{"compound": "pristine Cu(111)", "system": "reaction [C4H10O3Si]* + Ru(tmm)(CO)3 → [C4H10O3Si]Ru(tmm)(CO)2* + CO (Ru(tmm)(CO)3 = tricarbonyl(trimethylenemethane)ruthenium) at a full inhibitor layer of butyltrihydroxysilane (bound by Si(nBu)(OH)3 → SiC4H11O3* + ½ H2; 5.4 per nm²), less one molecule per cell,, cell footprint 1.48 nm²", "method": "optB88-vdW//r2SCAN+rVV10", "remark": "not checked against measurements; a lower path may exist; from a constrained structure, not a true saddle; the reference layer relaxed to a lower form", "apparent activation energy relative to the separated reactants [eV]": 3.34, "activation barrier relative to the adsorbed state [eV]": 3.87}
{"compound": "bare W(110)", "system": "reaction HfCp(NMe2)3 → C11H22HfN3* + H* (by C-H scission; HfCp(NMe2)3 = (cyclopentadienyl)tris(dimethylamido)hafnium) at a full inhibitor layer of butyltrihydroxysilane (bound by Si(nBu)(OH)3 → SiC4H11O3* + ½ H2; 5.4 per nm²), 1.48 nm² cell, gas at 10 Pa", "method": "transition-state theory on rev-vdW-DF2//r2SCAN+rVV10", "remark": "not checked against measurements; a surface atom is drawn up, over an unknown barrier; from a constrained structure, not a true saddle; its electronic state is in doubt; the final products' energy is unknown; with estimated vibrations", "log₁₀ of the net reaction rate per surface site (s⁻¹) at 150 °C, side reactions ignored": -120.1, "log₁₀ of the net reaction rate per surface site (s⁻¹) at 250 °C, side reactions ignored": -98.5, "log₁₀ of the net reaction rate per surface site (s⁻¹) at 350 °C, side reactions ignored": -83.8}
{"compound": "alpha-cristobalite SiO2(101) with 4.9 surface OCH3 sites/nm²", "system": "reaction Ru(tmm)(CO)3 → Ru(tmm)(CO)2* + CO (Ru(tmm)(CO)3 = tricarbonyl(trimethylenemethane)ruthenium), A = 1.63 nm², P = 10 Pa", "method": "transition-state theory on rev-vdW-DF2//r2SCAN+rVV10", "remark": "this method missed its lab check on sticking probabilities", "Arrhenius Ea of the reaction from the adsorbed state at 250 °C [eV]": 1.86, "lg(k/s⁻¹) for the reaction starting from the adsorbed state, 250 °C": -5.1, "log10 kr (reverse reaction, kr in s⁻¹) at 250 °C": 9.3, "log10 γ (γ = reaction probability per collision) at 250 °C": -19.0}
{"compound": "amorphous Al2O3 with 7.2 OH/nm²", "system": "reaction O-H* + AsH3 → O-AsH2* + H2 (with that O pulled off the surface in the product's settled form, so that the unit has no bond to the surface), cell footprint 1.11 nm²", "method": "r2SCAN+rVV10", "remark": "not checked against measurements; a product has no bond to the surface, and might desorb; includes a surface proton's move; one patch of a glass that a learned potential made; the slab has a lower form", "reaction energy from the separated reactants to the adsorbed products [eV]": 0.42, "E(separated products) − E(separated reactants) [eV]": 0.54, "energy of the separated products relative to the separated reactants, with surface annealing [eV]": 0.22, "energy cost of desorbing the volatile by-product [eV]": 0.12}
{"compound": "non-crystalline HfO2 with an areal fluorine density of 6.7 atoms nm⁻²", "system": "reaction Mo(CO)6 → Mo(CO)5* + CO, A = 1.19 nm², P = 10 Pa", "method": "transition-state theory on r2SCAN+rVV10", "remark": "this method missed its lab check on sticking probabilities; one patch of a glass that a learned potential made; the slab has a lower form", "log10 kr (reverse reaction, kr in s⁻¹) at 250 °C": 8.8, "log10 γ (γ = reaction probability per collision) at 250 °C": -9.6}
{"compound": "hydroxylated (-111) surface of monoclinic ZrO2, with 4.5 bridging OH groups per nm²", "system": "reaction O-H* + Ru(C6H6)(chd) → O-Ru(C6H6)(chd·H)* (Ru(C6H6)(chd) = (benzene)(1,3-cyclohexadiene)ruthenium), cell footprint 1.33 nm²", "method": "ωB97M-V//r2SCAN+rVV10", "remark": "not checked against measurements", "reaction energy from the separated reactants to the adsorbed products [eV]": -0.07}
{"compound": "bare TiN(100)", "system": "reaction Mo(CO)6 → Mo(CO)5* + CO* at a full inhibitor layer of 1,3-dimethylimidazol-2-ylidene (bound by IMe → C5H7N2* + ½ H2; 3.4 per nm²), less one molecule per cell,, 1.78 nm² cell", "method": "rev-vdW-DF2//r2SCAN+rVV10", "remark": "not checked against measurements", "reaction energy from the separated reactants to the adsorbed products [eV]": -0.57}
{"compound": "bare c-TaN(100) (distorted)", "system": "reaction Hf(NMe2)4 → C8H23HfN4* + H* (by C-H scission, on the surface's metal atoms; Hf(NMe2)4 = tetrakis(dimethylamido)hafnium) at a full inhibitor layer of (dimethylamino)trimethylsilane (bound by SiMe3(NMe2) → SiC5H14N* + ½ H2; 1.9 per nm²), cell footprint 1.54 nm²", "method": "r2SCAN+rVV10", "remark": "not checked against measurements; its electronic state is in doubt; the ideal slab's distortion is peculiar to this cell", "reaction energy from the separated reactants to the adsorbed products [eV]": -1.62}
{"compound": "pristine Ru(0001)", "system": "bis(hexafluoroacetylacetonato)copper adsorbed, cell footprint 1.57 nm²", "method": "r2SCAN+rVV10", "remark": "crowded by its periodic images; the adsorbed molecule has a nearly broken bond", "adsorption energy for molecular (undissociated) adsorption, negative if favourable [eV]": -5.53}
{"compound": "pristine Mo(110)", "system": "reaction MoF6 → MoF4* + F* + F* at a full inhibitor layer of acetylacetone (enol) (bound by Hacac → C5H7O2* + ½ H2; 3.3 per nm²), cell footprint 1.54 nm²", "method": "r2SCAN+rVV10", "remark": "not checked against measurements; the inhibitors move aside, over an unknown barrier", "apparent activation energy relative to the separated reactants [eV]": -1.48, "reaction energy from the separated reactants to the adsorbed products [eV]": -1.91}